First-principles data

1. a-HfO2 with an OH site density of 6.7 sites/nm², reaction O-H* + MoCl5 → O-MoCl4* + HCl at a full inhibitor layer of (dimethylamino)trimethylsilane (bound by SiMe3(NMe2) + H* → SiC3H9* + C2H7N; 2.5 per nm²), less one molecule per cell,, 1.19 nm² cell, gas at 10 Pa: transition-state theory on rev-vdW-DF2//r²SCAN+rVV10 (remark: not checked against measurements; from a constrained structure, not a true saddle; one patch of a glass that a learned potential made; the true top may be higher; with estimated vibrations) lg(r_net / s⁻¹) per site, competing pathways excluded, T = 250 °C -4.1, lg(r_net / s⁻¹) per site, competing pathways excluded, T = 400 °C -2.1, lg(r_net / s⁻¹) per site, competing pathways excluded, T = 550 °C -2.1
2. a-Al2O3 with an OH site density of 7.2 sites/nm², reaction O-H* + WCl5 → O-WCl4* + HCl at a full inhibitor layer of (dimethylamino)trimethylsilane (bound by SiMe3(NMe2) + H* → SiC3H9* + C2H7N; 2.7 per nm²), less one molecule per cell,, 1.11 nm² cell, gas at 10 Pa: transition-state theory on optB88-vdW//r²SCAN+rVV10 (remark: not checked against measurements; an unconfirmed saddle; one patch of a glass that a learned potential made; the slab has a lower form; with estimated vibrations) lg(r_net / s⁻¹) per site, competing pathways excluded, T = 250 °C 4.1, lg(r_net / s⁻¹) per site, competing pathways excluded, T = 400 °C 4.0, lg(r_net / s⁻¹) per site, competing pathways excluded, T = 550 °C 4.0
3. amorphous Si3N4 with 4.3 NH2 and 4.3 NH per nm², reaction Ru(dmbd)(CO)3 → RuC9H10O3(NH2)* (in which the surface's Si-N bond parts, with what it took from the surface in brackets; Ru(dmbd)(CO)3 = tricarbonyl(2,3-dimethylbutadiene)ruthenium) at a full inhibitor layer of acetic acid (bound by AcOH + NH2* → C2H3O2* + NH3; 4.3 per nm²), less one molecule per cell,, 1.16 nm² cell, gas at 10 Pa: transition-state theory on r²SCAN+rVV10 (remark: not checked against measurements; an unconfirmed saddle; its edge-sharing tetrahedra may be unusually reactive; one patch of a glass that a learned potential made; the slab has a lower form; with estimated vibrations) lg(r_net / s⁻¹) per site, competing pathways excluded, T = 150 °C -14.6, lg(r_net / s⁻¹) per site, competing pathways excluded, T = 250 °C -12.4, lg(r_net / s⁻¹) per site, competing pathways excluded, T = 350 °C -11.4
4. methyl-terminated amorphous SiO2 with residual OH (2.8 Si-CH3 and 1.4 OH per nm²), a model of SiOCH, reaction butanal → C4H8O(CH3)* (in which the surface's Si-C bond parts, with what it took from the surface in brackets), 1.45 nm² cell, gas at 10 Pa: transition-state theory on rev-vdW-DF2//r²SCAN+rVV10 (remark: this method missed its lab check on sticking probabilities; one patch of a glass that a learned potential made; the slab may have a lower form; with estimated vibrations) lg(r_net / s⁻¹) per site, competing pathways excluded, T = 150 °C -24.3, lg(r_net / s⁻¹) per site, competing pathways excluded, T = 250 °C -19.8, lg(r_net / s⁻¹) per site, competing pathways excluded, T = 350 °C -16.8, lg(r_net / s⁻¹) per site, competing pathways excluded, T = 450 °C -14.6
5. clean ruthenium (0001) surface, reaction HfCl4 → HfCl3* + Cl* at a full inhibitor layer of acetic acid (bound by AcOH → C2H3O2* + ½ H2; 7.6 per nm²), less one molecule per cell,, 1.57 nm² cell, gas at 10 Pa: transition-state theory on r²SCAN+rVV10 (remark: not checked against measurements; the inhibitors move aside, over an unknown barrier; the product can fall back, so it assumes a further step that takes 1 s; with estimated vibrations) lg(r_net / s⁻¹) per site, competing pathways excluded, T = 150 °C 3.3, lg(r_net / s⁻¹) per site, competing pathways excluded, T = 250 °C 2.4, lg(r_net / s⁻¹) per site, competing pathways excluded, T = 350 °C 0.0
6. clean TiN(100), reaction Ru(PhEt)(Et-chd) → Ru(PhEt)* + Et-chd* (Ru(PhEt)(Et-chd) = (1-ethyl-1,4-cyclohexadiene)(ethylbenzene)ruthenium) at a full inhibitor layer of bis(dimethylamino)dimethylsilane (bound by SiMe2(NMe2)2 → SiC4H12N* + C2H6N*; 1.1 per nm²), 1.78 nm² cell, gas at 10 Pa: transition-state theory on rev-vdW-DF2//r²SCAN+rVV10 (remark: not checked against measurements; a by-product's leaving isn't counted; a spectator ligand has slipped on or left its metal; a structure isn't fully relaxed; from a constrained structure, not a true saddle; its electronic state is in doubt; with estimated vibrations) lg(r_net / s⁻¹) per site, competing pathways excluded, T = 150 °C -28.6, lg(r_net / s⁻¹) per site, competing pathways excluded, T = 250 °C -23.4, lg(r_net / s⁻¹) per site, competing pathways excluded, T = 350 °C -19.8
7. bare Mo(110), reaction C2H5S* + H2 → EtSH + H* at a full inhibitor layer of ethanethiol (bound by EtSH → C2H5S* + ½ H2; 5.9 per nm²), 1.54 nm² cell, gas at 10 Pa: transition-state theory on rev-vdW-DF2//r²SCAN+rVV10 (remark: r2SCAN+rVV10 missed its lab check on layers' densities and losses; a higher saddle may lie on the way; an unconfirmed saddle; the loss may only thin the layer; with estimated vibrations) lg(r_net / s⁻¹) per site, competing pathways excluded, T = 150 °C -10.2, lg(r_net / s⁻¹) per site, competing pathways excluded, T = 250 °C -6.9, lg(r_net / s⁻¹) per site, competing pathways excluded, T = 350 °C -4.8, lg(r_net / s⁻¹) per site, competing pathways excluded, T = 450 °C -3.5
8. hydroxylated m-ZrO2(-111) with 4.5 bridging OH/nm², reaction O-H* + Ru(EtCp)2 → O-Ru(EtCp)* + EtCpH (Ru(EtCp)2 = bis(ethylcyclopentadienyl)ruthenium) at a full inhibitor layer of butanethiol (bound by BuSH + OH* → C4H9S* + H2O; 3.0 per nm²), less one molecule per cell,, 1.33 nm² cell, gas at 10 Pa: transition-state theory on ωB97M-V//r²SCAN+rVV10 (remark: not checked against measurements; from a constrained structure, not a true saddle; other bonds change too; with estimated vibrations) lg(r_net / s⁻¹) per site, competing pathways excluded, T = 150 °C -21.9, lg(r_net / s⁻¹) per site, competing pathways excluded, T = 250 °C -18.0, lg(r_net / s⁻¹) per site, competing pathways excluded, T = 350 °C -15.3
9. clean tungsten (110) surface, reaction [C6H13S]* + HfCp(NMe2)3 → NMe2* + [C6H13S]Hf(C5H5)(NMe2)2 (HfCp(NMe2)3 = (cyclopentadienyl)tris(dimethylamido)hafnium) at a full inhibitor layer of hexanethiol (bound by HexSH → C6H13S* + ½ H2; 6.1 per nm²), 1.48 nm² cell, gas at 10 Pa: transition-state theory on optB88-vdW//r²SCAN+rVV10 (remark: not checked against measurements; from a constrained structure, not a true saddle; the final products' energy is unknown; with estimated vibrations) lg(r_net / s⁻¹) per site, competing pathways excluded, T = 150 °C -174.2, lg(r_net / s⁻¹) per site, competing pathways excluded, T = 250 °C -142.3, lg(r_net / s⁻¹) per site, competing pathways excluded, T = 350 °C -120.6